Calculated properties

With RPBE, we obtain for diffusion of the N vacancy along the Σ3 (111)[1-10] symmetric tilt grain boundary in rock-salt TiN (remark: not checked against measurements) a migration barrier E_m, [1-10] direction of 2.81 eV, a migration barrier E_m, [11-2] direction of 2.81 eV, an excess migration barrier over bulk for the easiest direction of -0.52 eV and a migration barrier in the easiest direction minus the bulk's, plus the segregation energy of -0.58 eV.
Calculations on interstitial tin diffusion in trinickel silicide (Pm-3m) with DFT (r2SCAN) (remark: not checked against measurements; a lower, disordered structure isn't counted) yield a 3D migration barrier of 1.89 eV and a highest saddle-point energy along the Sn diffusion path relative to bulk Sn of 7.17 eV.
With DFT (r2SCAN), we obtain for Nb migration by the vacancy mechanism in Ti2N (P42/mnm) (on Ti's site, paired with a vacancy of Ti) (remark: not checked against measurements; activation energies built on it missed their lab check) a 3D migration barrier of 2.88 eV and a highest transition-state energy among the impurity hops, referenced to the ground-state impurity–vacancy complex of 2.88 eV.
With DFT (PBEsol), we obtain for diffusion of the interstitial C along the (101) twin boundary in C54 TiSi2 (with a the shortest axis and c the longest) (remark: not checked against measurements) a migration barrier E_m, [010] direction of 2.16 eV, a migration barrier E_m, [-101] direction of 2.04 eV, an excess migration barrier over bulk for the easiest direction of 1.10 eV and a migration barrier in the easiest direction minus the bulk's, plus the segregation energy of 0.14 eV.
With RPBE, we obtain for diffusion of the pair of substitutional Zn and a vacancy on Si sites in bulk tetragonal MoSi2 (remark: the same calculation in r2SCAN missed its lab check) an E_m of 0.58 eV.
Calculations on diffusion of the pair of substitutional As and a vacancy on Si sites along the coincidence interface of tetragonal MoSi2(110) with Si-terminated 3C-SiC(111) (lattices matched 4:9 by surface cells, in-plane rotation 0.1°, SiC lattice strained to fit by -2% and -2.3%) with RPBE (remark: the same calculation in r2SCAN missed its lab check; an idealized interface) yield a migration barrier E_m, [-111] direction of 1.54 eV, a migration barrier in the plane, perpendicular to [-111] of 1.54 eV, an excess migration barrier over bulk for the easiest direction of 0.71 eV and a migration barrier in the easiest direction minus the bulk's, plus the segregation energy of -0.15 eV.
With PBEsol on r2SCAN geometries, we obtain for vacancy-mediated migration of tantalum in Al3Ru2 (I4/mmm) (occupying the Al lattice site, associated with a missing Al atom) (remark: not checked against measurements; a lower, disordered structure isn't counted; activation energies built on it missed their lab check) an in-plane migration barrier, (001) plane of 1.42 eV, an upper limit on the migration energy for diffusion in all three dimensions of 4.00 eV and a highest transition-state energy among the impurity hops, referenced to the ground-state impurity–vacancy complex of 1.42 eV.
Calculations on interstitial gallium diffusion in niobium mononitride (P-6m2) with PBEsol on r2SCAN geometries (remark: not checked against measurements) yield an in-plane migration barrier, (001) plane of 2.22 eV, an upper limit on the migration energy for diffusion in all three dimensions of 3.24 eV and a highest saddle-point energy along the Ga diffusion path relative to bulk Ga of 11.77 eV.
Calculations on interstitial zinc diffusion in theta-aluminium oxide (path: the lowest for long-range travel along one line, charge +2) with DFT (r2SCAN) (remark: not checked against measurements) yield a migration energy of 0.90 eV, a ΔV_m (> 0 if the migration barrier rises under compression) of -1.0 Å³, a biaxial strain sensitivity of the activation energy for migration, (001) plane, tension positive of -169 meV/% and a slope of the hopping barrier versus tensile strain for uniaxial loading along [100] of -29 meV/%.
With RPBE on r2SCAN geometries, we obtain for Be migration by the interstitial mechanism in Ti3SiC2 (P63/mmc) (remark: not checked against measurements) an in-plane migration barrier, (001) plane of 0.83 eV, an upper limit on the migration energy for diffusion in all three dimensions of 4.41 eV and a highest saddle-point energy along the Be diffusion path relative to bulk Be of 1.23 eV.
With DFT (r2SCAN), we obtain for diffusion of the pair of substitutional P and a vacancy on Si sites along the coincidence interface of tetragonal MoSi2(110) with N-terminated TiN(111) (matched at 4:9 surface cells, rotated by 0.1°, TiN strained by 0.9% and 0.6%) (remark: this method missed its lab check; an idealized interface) a migration barrier E_m, [-111] direction of 1.94 eV, a migration barrier in the plane, perpendicular to [-111] of 1.94 eV, an excess migration barrier over bulk for the easiest direction of 1.08 eV and a migration barrier in the easiest direction minus the bulk's, plus the segregation energy of -0.13 eV.
With optB86b-vdW on r2SCAN geometries, we obtain for vacancy-mediated migration of zirconium in Al3Ni2 (P-3m1) (occupying the Ni lattice site, associated with a missing Ni atom) (remark: not checked against measurements; a lower resting form in this method isn't counted; an upper bound; activation energies built on it missed their lab check) an in-plane migration barrier, (001) plane of 2.17 eV, an upper limit on the migration energy for diffusion in all three dimensions of 2.30 eV and a highest transition-state energy among the impurity hops, referenced to the ground-state impurity–vacancy complex of 1.34 eV.